formula	symmetry	system	functional	density of states within about 0.4 eV of the Fermi energy [states/eV per atom]	spin polarization near EF [%]	total magnetic moment per cell [μB]	largest single-site spin moment (m_max) [μB]
tetragonal CrAu12In3	P4/mmm, No. 123	neutral O at an interstitial site, supercell of 32 atoms	r2SCAN	0.328	-0.34	8.63	3.966